Calculated properties

When orthorhombic C16W15Y in Fmm2 is calculated with r2SCAN, the shear elastic modulus is 241 GPa and the elastic modulus is 593 GPa.
When CuSnAsTe in R3m is calculated with r2SCAN+rVV10, the shear elastic modulus is 21 GPa and the elastic modulus is 57 GPa.
We ran r2SCAN on orthorhombic Ge3PdY3 in Imm2 and found that its shear elastic modulus is 41 GPa and its elastic modulus is 106 GPa.
When monoclinic CsGaS3 in P21/c is calculated with r2SCAN, the shear elastic modulus is 6 GPa and the elastic modulus is 15 GPa.